First-principles data

Ca2SiS4 (#11) was studied in GLLB-SC, where its electron effective mass equals 0.69 m_e.